Compound  Case  Functional  Remark  Result
(NH2 + H)/Si(100)-(2×1) (1 NH2 and 1 H per dimer, all NH2 on the same side of the row)  reaction NH2* + aniline → NHPh* + NH3, 1.18 nm² surface unit cell  HSE06-D3(BJ)//r2SCAN+rVV10  r2SCAN+rVV10 missed its lab check on barriers  activation barrier from the adsorbed state 1.49 eV; ΔE‡ relative to the separated reactants 0.76 eV
(101)-oriented α-cristobalite SiO2 with 4.9 single surface silanol groups per square nanometer  etch step (*O)2(*S)SiF + CH3F(g) → (*O)2SiF2 + *S(CH3) (CH3F breaking the Si-S back bond; S in place of one of the site's O neighbours), 1.63 nm² supercell  rev-vdW-DF2//r2SCAN+rVV10  r2SCAN+rVV10 missed its lab check on barriers  activation energy from the adsorbed state 1.66 eV; saddle-point energy relative to the separated-reactant asymptote 1.29 eV